Computed values

formula & case & theory & remark & result \\
\hline
a-InGaZnO (In:Ga:Zn = 2:2:1) & O atom (bonded to 3 In and 1 Ga; to 3 In without the defect; 3.23 Å from the defect) at interstitial H (charge +1; as a hydroxyl; nearest metals Ga at 2.4 Å, In at 2.6 Å, In at 2.7 Å, In at 3.0 Å and Ga at 3.3 Å) & LAK on r2SCAN geometries & such values missed their lab check; a learned potential made the glass; includes a lasting rearrangement of the glass & ¹⁷O NMR quadrupolar coupling parameter C_Q -2.64 MHz \\
gaseous TiF4(PH3) & name: tetrafluoro(phosphine)titanium & binary-encounter-Bethe (BEB) theory on Hartree-Fock orbitals with an ωB97M-V threshold & not checked against measurements; Hartree-Fock's electronic state may differ from DFT's & Maxwellian electron-impact ionization rate coefficient at T_e = 2 eV 6.7e-17 m³/s; Maxwellian electron-impact ionization rate coefficient at T_e = 3 eV 7.5e-16 m³/s; Maxwellian electron-impact ionization rate coefficient at T_e = 5 eV 6.9e-15 m³/s; Maxwellian electron-impact ionization rate coefficient at T_e = 10 eV 4.9e-14 m³/s \\
trisilylamine adsorbed on Si0.5Ge0.5(100)-(2×1), with one H on each dimer atom & coverage 0.82 per nm², intact & r2SCAN+rVV10 & one random arrangement of the alloy & surface deformation energy 0.00 eV; adsorbate preparation energy 0.03 eV; adsorbate-slab interaction energy, excluding deformation energies -0.47 eV; nonlocal vdW term of the adsorption energy -0.32 eV \\
two-Si-backed N dangling-bond trap near Si₃N₄ on polar-face Al₀.₂₅Ga₀.₇₅N & 2.7 Å into the amorphous Si3N4 from interface 1, the metal face, (0001), of Al0.25Ga0.75N against Si3N4, total charge 0, reaction: N-H → bare N + H on a nearby anion & r2SCAN & one path at one site in one model; only H's modes are counted; not checked against measurements & ZPE correction to E_a,fwd with ordinary hydrogen (protium) -0.139 eV; zero-point energy of the transition state minus that of the reactant state, with deuterium -0.098 eV; zero-point energy correction to the reverse barrier for hydrogen -0.134 eV; zero-point contribution to the barrier of the back reaction with deuterium -0.095 eV; ZPE(final state) − ZPE(initial state), H isotope -0.004 eV; reaction ZPE change, products minus reactants, with D -0.003 eV \\